First-principles data

Compound & System & Method & Remark & Segregation energy at the most favorable segregation site, referenced to the lowest-energy bulk Ir site (negative means segregation is favorable) [eV] \\
\hline
W in the Σ = 5 (310) symmetric tilt boundary of fcc Ir, tilt axis [001] & 1.07 solute atoms per nm² & DFT (PBEsol) & the same calculation in r2SCAN missed its lab check & -0.31 \\